First-principles data

[r²SCAN+rVV10//rev-vdW-DF2] reaction IrCl(CO)3(g) + SiHCl3(g) + 3/2 H2(g) → IrSi(s) + 3 CO(g) + 4 HCl(g) (remark: this method missed its lab check, putting depositions too far uphill): electronic reaction energy = 2.94 eV, reaction free energy with each gas at 1 bar (200 °C) = 0.48 eV, reaction free energy with each gas at 1 bar (300 °C) = 0.00 eV, reaction free energy with each gas at 1 bar (400 °C) = -0.47 eV
[r²SCAN] amorphous Ga2O3, O atom (bonded to 3 Ga; 2.47 Å from the defect) at an O vacancy holding two H (charge 0; as two H on metals; the missing O was bonded to 3 Ga; nearest metals Ga at 1.6 Å, Ga at 1.8 Å, Ga at 2.7 Å, Ga at 2.8 Å and Ga at 3.4 Å) (remark: such values missed their lab check; a learned potential made the glass): quadrupole coupling C_Q of ¹⁷O = 5.68 MHz, field-gradient asymmetry η = 0.39
[ωB97M-V//ωB97X-D3(BJ)] the gas-phase dissociative electron attachment e⁻ + GaCl2(OtBu) → GaCl2 + OtBu⁻ (remark: not checked against measurements): thermochemical threshold energy at 0 K = 1.94 eV
[LAK on r²SCAN geometries] amorphous In-Ga-Zn oxide (In:Ga:Zn = 2:1:1), O atom (bonded to 3 In and 1 Zn; 2.87 Å from the defect) at interstitial H (charge -1; as a hydroxyl; nearest metals In at 2.6 Å, In at 2.6 Å, Ga at 2.6 Å, In at 3.0 Å and In at 3.1 Å) (remark: such values missed their lab check; a learned potential made the glass; it may ionize in a larger cell; metals trap two of the electrons, and in HSE06 such forms are almost never as stable as charge +1; includes a lasting rearrangement of the glass): quadrupole coupling C_Q of ¹⁷O = -0.99 MHz
[collision-limit rate theory on r²SCAN-D4//ωB97X-D3(BJ)] vapor-phase ligand metathesis of TiBr4 with AlI3 giving TiBr3I and AlBrI2 (remark: not checked against measurements; no saddle was found, and the real rate may be far lower): log10 of an upper bound on the rate constant in cm³ molecule⁻¹ s⁻¹ (100 °C, high-pressure limit) = -9.8, log10 of an upper bound on the rate constant in cm³ molecule⁻¹ s⁻¹ (200 °C, high-pressure limit) = -9.8, log10 of an upper bound on the rate constant in cm³ molecule⁻¹ s⁻¹ (300 °C, high-pressure limit) = -9.8, log10 of an upper bound on the rate constant in cm³ molecule⁻¹ s⁻¹ (400 °C, high-pressure limit) = -9.7
[r²SCAN-D4//ωB97X-D3(BJ)] gas-phase dissociative electron attachment e⁻ + SiMe2(OEt)2 → SiMe2(OEt)⁻ + OEt (remark: not checked against measurements; a structure keeps a stray imaginary mode): thermochemical threshold energy at 0 K = 4.02 eV
[r²SCAN + transition-state theory with a kT/h prefactor] regular O atom near the a-HfO2/a-InGa3Zn2O8 interface, 2.0 Å into the amorphous HfO2 from interface 1, total charge +1, reaction: O-H → H on another O, sought towards the channel's middle (remark: one path at one site in one model; the products have a lower arrangement; not checked against measurements): log10 of the zero-point-corrected reverse rate per second (at 125 °C) = 3.1, log10 of the zero-point-corrected reverse rate per second (at 400 °C) = 7.3
[HSE06] ZnO (zinc(II) oxide), N–vacancy complex (N(O)–V(Zn)), charge -2, spin 1/2, about Cs symmetry, nucleus: Zn with 1 N at 1.91 Å and 3 O at 1.96 to 2.03 Å, 1.91 Å from the atom with the most spin (remark: the isotropic part lacks core polarization): isotropic ⁶⁷Zn hyperfine coupling a = -31.1 MHz, axial ⁶⁷Zn hyperfine coupling b (A∥ = a + 2b) = 2.75 MHz
[transition-state theory on rev-vdW-DF2//r²SCAN+rVV10] a-Si3N4 with 4.3 NH2/nm² and 4.3 NH/nm², reaction N-H* + AlHMe2 → N-AlHMe* + CH4 (AlHMe2 = hydridodimethylaluminium), 1.16 nm² cell, gas at 10 Pa (remark: this method missed its lab check on sticking probabilities; a higher saddle may lie on the way; its edge-sharing tetrahedra may be unusually reactive; one patch of a glass that a learned potential made; the slab has a lower form; with estimated vibrations): log10 of the net rate per site in s⁻¹, ignoring competing reactions (150 °C) = 0.7, log10 of the net rate per site in s⁻¹, ignoring competing reactions (250 °C) = 3.0, log10 of the net rate per site in s⁻¹, ignoring competing reactions (350 °C) = 3.0, log10 of the net rate per site in s⁻¹, ignoring competing reactions (450 °C) = 2.4
[transition-state theory on optB88-vdW//r²SCAN+rVV10] pristine Cu(111), reaction RuCp2 → C10H9Ru* + H* (by C-H scission; RuCp2 = bis(cyclopentadienyl)ruthenium) at a full inhibitor layer of pyridine (bound by pyridine → C5H4N* + ½ H2; 4.7 per nm²), less one molecule per cell,, 1.48 nm² cell, gas at 10 Pa (remark: not checked against measurements; assumes that the H is carried off; with estimated vibrations): log10 of the net rate per site in s⁻¹, ignoring competing reactions (150 °C) = -14.0, log10 of the net rate per site in s⁻¹, ignoring competing reactions (250 °C) = -11.3, log10 of the net rate per site in s⁻¹, ignoring competing reactions (350 °C) = -9.4
[ωB97M-V//ωB97X-D3(BJ)] gas-phase dissociative ionization e⁻ + ZnEt2(py) → ZnEt2⁺ + pyridine + 2 e⁻, py: pyridine (remark: not checked against measurements): thermochemical threshold energy at 0 K = 8.61 eV
[r²SCAN] α-quartz SiO2 [P3221], Cd on Si's site, net spin 1 μB at charge -1 and 0 μB at charge -2 (remark: such values missed their lab check): relaxation energy (charge -1, from the geometry of charge -2) = 0.67 eV, Huang Rhys factor (charge -1, from the geometry of charge -2) = 15, effective phonon energy (charge -1, along the -1/-2 configuration coordinate) = 28 meV, relaxation energy (charge -2, from the geometry of charge -1) = 0.70 eV, Huang Rhys factor (charge -2, from the geometry of charge -1) = 15, effective phonon energy (charge -2, along the -1/-2 configuration coordinate) = 29 meV